DFT results

## the fourth intermediate in the aqueous cleavage of the Ta-O bond of TaO(OH)2-OTaO(OH)2 (a cluster model of Ta2O5) by HO2⁻ (keeping its O-O bond), 3 further explicit waters, etchant at 1 mol/L, a path on which the metal first binds the new group; at this point: with the bond whole and a new group other than water on the metal
B3LYP-D4/C-PCM results
Ta-O distance (bond to the leaving group): 2.157 Å